Computed values

diffusion of the Ru vacancy along the coincidence interface of RuAl(110) with O-terminated α-quartz SiO2(0001) (10:6 coincidence cell, rotation angle 0°, SiO<sub>2</sub> strained by 1.1% and -1%) was studied in RPBE (remark: the same calculation in r2SCAN missed its lab check; an idealized interface; not relaxed in its magnetic state; the interface was relaxed in a higher electronic state), where its segregation energy referenced to the identical defect in bulk RuAl (negative values favor segregation) equals -2.65 eV.
Within DFT (PBEsol), diffusion of the interstitial O along the Σ5 (210)[001] symmetric tilt grain boundary in CsCl-type RuAl (remark: not checked against measurements) is found to have a segregation energy referenced to the identical defect in bulk RuAl (negative values favor segregation) of -0.86 eV.